{"formula": "bare Si0.5Ge0.5(100), with buckled dimers (p(2×2))", "case": "F atom (in F5W; bonded to W, and to Si of the surface) of reacted WF6 (split into F5W (on Ge and Si) and F (on Si)), coverage 0.82 per nm²", "xc": "r2SCAN on r2SCAN+rVV10 geometries", "remark": "one random arrangement of the alloy; other products may be lower; less sure, as electrons probably drifted into a level that the hole pulls down", "atoms-in-molecules (AIM) charge on F with the core vacancy present and its charge counted [e]": -0.09, "adsorbate Bader electron gain in the core-hole state (overstates charge transfer)": 0.32}
{"formula": "zinc-blende ZnS", "sg": "No. 216", "case": "complex of Na replacing Zn and a vacancy on the Zn sublattice, charge -1, atom: S with 1 S at 2.11 Å, 2 Zn at 2.40 Å and 1 Na at 2.61 Å, 2.0 Å from the defect", "xc": "r2SCAN ΔSCF", "remark": "such values missed their lab check, which had only other elements", "EB(S 2p) − EB(S 2p, perfect crystal) [eV]": 0.46, "S 2p BE shift due to initial-state effects, relative to the perfect lattice [eV]": 0.39, "final-state contribution to the S 2p core-level shift relative to the perfect crystal [eV]": 0.07}
{"formula": "SiGe (F-43m) with V on 3.12% of the Si sites (7.3×10²⁰ cm⁻³)", "case": "ordered alloy, periodic array of neutral dopants, at the undoped r2SCAN lattice", "xc": "DFT (r2SCAN)", "remark": "not checked against measurements", "average linear lattice strain if the cell were allowed to relax [%]": 0.155, "linear lattice strain per unit dopant concentration [Å^3]": 2.11, "calculated strain-only band gap change ΔEg on doping [eV]": 0.007}
{"formula": "C-type yttrium(III) oxide", "case": "complex of Al replacing Y and Al replacing Y, charge -1, spin 1/2, on the Y site with 6 O at a mean 2.28 Å and the Y site with 6 O at a mean 2.28 Å, about C1 symmetry, nucleus: Y with 6 O at 2.27 to 2.35 Å, 3.8 Å from the atom with the most spin", "xc": "PBEsol on HSE06 geometries", "remark": "hardly checked against measurements for such a metal; the orbital term is left out, and may be large; the isotropic part lacks core polarization", "⁸⁹Y isotropic hyperfine coupling constant [MHz]": -27.1, "anisotropic ⁸⁹Y hyperfine parameter b (A∥ = a + 2b) [MHz]": -1.02}
{"formula": "gas-phase dissociation ZnMe(OAc) → Zn(OAc) + CH3", "xc": "CCSD(T)//ωB97X-D3(BJ)", "remark": "not checked against measurements", "energy required to break the bond at T = 0 K [eV]": 3.22}
{"formula": "cubic AlMo3", "sg": "No. 223", "case": "C interstitial migration, highest-energy TS for 3D migration, C coordination: 3 Mo + 2 Al", "xc": "DFT (r2SCAN)", "minimum C-Mo distance [Å]": 1.91, "minimum C-Al distance [Å]": 2.15, "separation of the carbon atom from the closest ideal C-neighboring molybdenum lattice site [Å]": 1.56, "jump length λ of the carbon atom [Å]": 1.39}
{"formula": "In-Ga-O in the amorphous phase (In:Ga at. ratio 1:5)", "case": "O atom (bonded to 1 In and 2 Ga at 1.87 to 2.08 Å), quenched sample no. 6, free of defects", "xc": "HSE06 on r2SCAN geometries", "remark": "such values missed their lab check; a learned potential made the glass", "C_Q (e²qQ/h) of ¹⁷O [MHz]": 4.93}
{"formula": "Pca2₁ HfO2 with 12.5% Ti on the cation sites", "case": "epitaxially strained to the (001) plane of the polar phase at -2% biaxial strain, in its own lowest-energy orientation, single Hf28Ti4O64 SQS", "xc": "r2SCAN+rVV10", "Bader charge of Ti (average) [e]": 2.36, "Bader charge of Hf (average) [e]": 2.73, "Bader charge of O (average) [e]": -1.34}
{"formula": "diffusion of the pair of substitutional Sb and a vacancy on Si sites along the (114)[1-10] symmetric tilt grain boundary in C11b MoSi2", "xc": "DFT-PBEsol", "remark": "not checked against measurements", "migration barrier along [1-10] [eV]": 3.47, "migration barrier along [22-1] [eV]": 4.34, "excess migration barrier over bulk for the easiest direction [eV]": 2.49, "migration barrier in the easiest direction minus the bulk's, plus the segregation energy [eV]": -0.85}
{"formula": "amorphous Ga-Zn oxide (Ga:Zn = 1:2)", "case": "Zn atom (bonded to 5 O; to 4 O without the defect; 2.69 Å from the defect) at interstitial H (charge -1; as a hydroxyl; nearest metals Zn at 2.3 Å, Zn at 2.4 Å, Zn at 2.6 Å, Zn at 2.7 Å and Ga at 3.0 Å)", "xc": "DFT (r2SCAN)", "remark": "not checked against measurements; a learned potential made the glass; metals trap two of the electrons, and in HSE06 such forms are almost never as stable as charge +1; includes a lasting rearrangement of the glass; without the cell's charged background, about 0.2 eV higher per unit of positive charge; with the core hole its sign may differ", "ΔEB(Zn 1s, initial state) with respect to the pristine-film Zn average [eV]": -0.07, "ΔEB(Zn 1s, initial state) with respect to the same site in the defect-free cell [eV]": 0.35}
{"formula": "the gas-phase protolysis MoCl5 + CH3CH2OH → Mo(CH3CH2O)Cl4 + HCl", "xc": "ωB97X-D3(BJ)", "entropy of activation at 298 K and 1 bar (doublet pathway, from separated reactants) [J/(mol K)]": -182.4, "zero-point energy correction to the activation enthalpy from separated reactants (doublet pathway) [kJ mol⁻¹]": -8.7}
{"formula": "CO on Si-H- and NH-terminated β-Si3N4(0001) (6.0 and 6.0 per nm², respectively)", "case": "undissociated, 0.67 molecules/nm²", "xc": "HSE06-D3//r2SCAN+rVV10", "remark": "not checked against measurements", "adsorption energy (negative if bound) [eV]": -0.18}
{"formula": "unmodified RuAl (110) surface", "case": "ordered monolayer of the phosphonic acid C11H26NO3P (R-PO(OH)2 → RPO3H* + ½ H2, R = 11-aminoundecyl), 3.19 molecules/nm², 2 per cell", "xc": "rev-vdW-DF2", "remark": "r2SCAN+rVV10's magnetism here may be an artefact", "number of gauche torsions along the tails, Ng [per cell]": 0, "mean number of adsorbate–substrate bonds [per molecule]": 2, "mean d(O_mol–Al_surf) [Å]": 1.89, "mean d(O_mol–Ru_surf) [Å]": 2.23}
{"formula": "rutile GeO2", "sg": "P42/mnm", "case": "Ga on Ge's site next to a vacancy of O, in its lowest form at each charge", "xc": "DD-r2SCAN", "remark": "its two charges lie on unlike sites or axes; not checked against measurements", "ε(+/−) − Ev [eV]": 3.67, "pressure coefficient of ε(+1/-1) − EV [meV/GPa]": -1, "rate of change with pressure of EC − ET for the (+1/-1) level [meV/GPa]": 53}
{"formula": "O_i in a-InGaZnO4", "case": "at a site where it rests at charge 0 as a peroxide ion, with O bonded to Ga at 2.00 Å, Zn at 2.28 Å, and O bonded to Ga at 1.93 Å, Zn at 2.14 Å, In at 2.43 Å", "xc": "DFT (r2SCAN)", "remark": "a learned potential made the glass; not checked against measurements, and a related check on crystals missed; a single hole may be bound too weakly; one site in one model", "U_eff [eV]": 0.02}
{"formula": "pristine rutile TiO2(110)", "case": "etch step *Ti + *OH + HF(g) → *Ti-F + H2O(g) (HF turning OH into H2O; once the site has reacted with 1 HF), surface area of 1.15 nm² per cell", "xc": "ωB97M-V//r2SCAN+rVV10", "remark": "not checked against measurements; sensitive to the slab's thickness", "reaction energy from the separated reactants to the separated products [eV]": 0.63, "energy of the separated products relative to the separated reactants, at the most favourable site found [eV]": -0.29, "reaction energy before product desorption, relative to the separated reactants [eV]": -1.13}
{"formula": "gaseous SnMe3(SiCl3)", "case": "name: trimethyl(trichlorosilyl)tin", "xc": "binary-encounter-Bethe (BEB) theory on G0W0 levels//ωB97X-D3(BJ)", "remark": "not checked against measurements", "total electron impact ionisation cross-section at 70 eV [Å²]": 27.0, "total electron impact ionisation cross-section at 100 eV [Å²]": 25.6, "total electron impact ionisation cross-section at 200 eV [Å²]": 19.5, "total electron impact ionisation cross-section at 500 eV [Å²]": 11.0, "total electron impact ionisation cross-section at 1000 eV [Å²]": 6.59}
{"formula": "the reaction Co(Me-amd)2(g) → Co(s) + 7/2 C(s) + 2 N2(g) + 9/2 CH4(g)", "case": "Me-amd: N,N'-dimethylacetamidinate", "xc": "optB88-vdW//rev-vdW-DF2", "remark": "this method missed its lab check, putting depositions too far uphill", "ΔEel for the reaction [eV]": -3.90, "reaction free energy ΔG(T = 200 °C, pi = 1 bar for each gas) [eV]": -7.58, "reaction free energy ΔG(T = 300 °C, pi = 1 bar for each gas) [eV]": -8.25, "reaction free energy ΔG(T = 400 °C, pi = 1 bar for each gas) [eV]": -8.90}
{"formula": "splitting of Al(CH3)2F* into co-products Al(CH3)F* and CH3* on the (211) face of rhodium", "xc": "r2SCAN+rVV10//rev-vdW-DF2", "remark": "the same calculation in rev-vdW-DF2 missed its lab check; the slab's lower magnetic state isn't used", "activation energy (Ea) relative to the adsorbed reactant state [eV]": 0.01, "TS energy vs. gas-phase reactant [eV]": -2.77}
{"formula": "monoclinic hafnium dioxide", "sg": "No. 14", "case": "complex of Sn replacing Hf and Sn replacing Hf, charge +1, spin 1/2, about C1 symmetry, nucleus: O with 2 Sn at 2.05 to 2.10 Å and 1 Hf at 2.10 Å, 2.7 Å from the atom with the most spin", "xc": "PBEsol on HSE06 geometries", "¹⁷O isotropic hyperfine coupling constant [MHz]": -3.69, "¹⁷O dipolar hyperfine coupling T (A∥ = a_iso + 2T) [MHz]": -12.6, "Voronoi atomic spin population ρ [electrons]": 0.080}
{"formula": "In-Ga-Zn oxide (amorphous, 4:2:3 metal atomic ratio)", "case": "O atom (neighbours In at 2.08 Å (which has 5 O), Zn at 2.17 Å (4 O), In at 2.17 Å (5 O), In at 2.23 Å (6 O); 2.51 Å from the defect) at an O vacancy (charge 0; the missing O was bonded to 1 In, 1 Ga and 2 Zn; nearest metals Ga at 1.5 Å, Zn at 1.7 Å, Zn at 2.1 Å, In at 2.4 Å and Zn at 3.4 Å)", "xc": "r2SCAN ΔSCF", "remark": "not checked against measurements; a learned potential made the glass", "XPS chemical shift ΔEb of the O 1s level relative to its mean in the defect-free film [eV]": 0.03}
{"formula": "WC", "sg": "P-6m2", "case": "interstitial Cl, Cl takes a site of C and pushes that atom out, under 1 bar each of HCl and H2, if no compound forms", "xc": "PBEsol on rescaled r2SCAN geometries", "remark": "not checked against measurements; the small cell strains the interstitial, raising its energy", "log₁₀ ceq (dissolved Cl atoms per host atom, T = 100 °C)": -128.5, "log₁₀ ceq (dissolved Cl atoms per host atom, T = 400 °C)": -73.5, "log₁₀ ceq (dissolved Cl atoms per host atom, T = 800 °C)": -47.9}
{"formula": "amorphous Al2O3 between TiN(001) electrodes", "case": "added O atom (bonded to 2 Al at 1.86 to 1.91 Å and 1 Ti at 1.97 Å; 1.9 Å into the amorphous Al2O3 from the electrode's outer plane) at interstitial O (1.9 Å into the amorphous Al2O3 from the electrode's outer plane) in a stack", "xc": "DFT (r2SCAN)", "remark": "one small model of the interface; the stack has a lower, rebuilt form; includes a wider rearrangement of the stack", "topological (Bader) charge of O in the ground state [e]": -1.56, "change in the atom's electron count on creating its core hole, for bands within about 1 eV of the Fermi level": -0.01}
{"formula": "a Si vacancy with added 2 H near the interface of SiO2 on Si0.75Ge0.25(001) strained to Si", "case": "0.9 Å into the Si0.75Ge0.25 from interface 1", "xc": "HISS", "remark": "one site in one model; the defect moves or rebonds away from this site; includes a wider rearrangement of the stack; not checked against measurements", "reaction energy ΔE of passivation by atom exchange with H2 molecules, for a Fermi level in the middle of the Si0.75Ge0.25 band gap (ΔE < 0 if exothermic) [eV]": -1.60}
{"formula": "monoclinic zirconium oxide", "case": "complex of C replacing O and Si replacing Zr, charge +1, spin 1/2, on the O site with 4 Zr at a mean 2.21 Å, about C1 symmetry, nucleus: Zr with 7 O at 2.02 to 2.31 Å, 3.21 Å from the atom with the most spin", "xc": "r2SCAN on HSE06 geometries", "remark": "this charge is never the stable one; the isotropic part is numerically unsure by about 3 MHz; the isotropic part lacks core polarization; in a test radical the isotropic part was over 25% off the all-electron value", "⁹¹Zr isotropic hyperfine coupling constant [MHz]": -8.94}
{"formula": "AlH(CH3)Cl adsorbed on η2-CuAl(001) terminated by Al and Cu (axes b < c < a)", "xc": "rev-vdW-DF2", "d_Al–Cl of the adsorbed species [Å]": 2.35, "d_Al–H of the adsorbed species [Å]": 1.77}
{"formula": "amorphous SiO2 with a surface F coverage of 4.1 nm⁻²", "case": "etch step (*O)SiF3 + NF3(g) → *ONF2 + SiF4(g) (NF3 breaking the last Si-O back bond; once the site has reacted with 1 HF), reaction site: Si, initial bonds to F: 1.56, 1.57 and 1.57 Å, to O: 1.61 Å, bond broken: 1.61 Å, cell area: 1.45 nm²", "xc": "HSE06-D3(BJ)//r2SCAN+rVV10", "remark": "one edge is a state of the slab's back; one patch of a glass that a learned potential made; one site of one small amorphous model; the surface is metastable, as it has a lower form", "lowest unoccupied orbital energy ε_LUMO of the slab relative to E_vac (post-step, any volatile product removed) [eV]": -2.31}
{"formula": "In-Ga-Zn oxide (amorphous, 5:1:3 metal atomic ratio)", "case": "In atom (bonded to 5 O and 1 H; to 5 O without the defect; 2.00 Å from the defect) at interstitial H (charge -1; as H on metal; nearest metals In at 1.8 Å, In at 2.0 Å, Zn at 2.5 Å, Zn at 2.7 Å and In at 2.9 Å)", "xc": "DFT (r2SCAN)", "remark": "such values missed their lab check, which had only other elements; a learned potential made the glass; usually not the lowest form at this charge", "quadrupole coupling constant C_Q of ¹¹⁵In [MHz]": 194, "quadrupolar asymmetry parameter ηQ": 0.75}
{"formula": "amorphous In-Ga-Zn oxide (In:Ga:Zn = 1:4:1)", "case": "Ga atom (bonded to 5 O at 1.87 to 2.06 Å), defect-free, quenched sample 5", "xc": "DFT (r2SCAN)", "remark": "such values missed their lab check; a learned potential made the glass", "C_Q(⁷¹Ga) [MHz]": 20.4, "quadrupolar asymmetry parameter ηQ": 0.45}
{"formula": "In-Zn-O in the amorphous phase (In:Zn at. ratio 1:1)", "case": "O atom (bonded to 2 In and 2 Zn; 3.81 Å from the defect) (the lower in coupling of 2 such) at interstitial H (charge -1; as a hydroxyl; nearest metals In at 2.6 Å, In at 2.7 Å, In at 3.2 Å, In at 3.2 Å and In at 3.4 Å)", "xc": "LAK on r2SCAN geometries", "remark": "such values missed their lab check; a learned potential made the glass; it may ionize in a larger cell; metals trap two of the electrons, and in HSE06 such forms are almost never as stable as charge +1", "C_Q (e²qQ/h) of ¹⁷O [MHz]": -3.06}
{"formula": "Ge dangling bond with two Ge and one Si back-bond near the SiO2/Si0.25Ge0.75(001) interface, the Si0.25Ge0.75 relaxed", "case": "0.5 Å into the Si0.25Ge0.75 from interface 2, total charge +1, reaction: Ge-H → bare Ge + H in a nearby bond", "xc": "HISS", "remark": "one path at one site in one model; a carrier stays in the bands, so the reacting atoms have another charge; the same calculation in HSE06 missed its lab check", "ΔE = E_final − E_initial [eV]": 1.60}
{"formula": "crystalline Si(001) with a nitrided SiO2 overlayer", "case": "Si atom (bonded to 1 O at 1.66 Å, 1 S at 2.12 Å and 2 Si at 2.34 to 2.35 Å; bonded to the added S; 1.2 Å into the Si from the interface) at a regular Si-Si bond with added S (charge 0; 0.9 Å into the Si from the interface) in a stack", "xc": "r2SCAN ΔSCF on HSE06 geometries", "remark": "atoms' shifts narrowly missed their lab check; one small model of the interface; the frozen core made Si's shifts 12% too large in test molecules", "Si 2p core-level shift (CLS) referenced to the same atom in the defect-free cell [eV]": 0.40}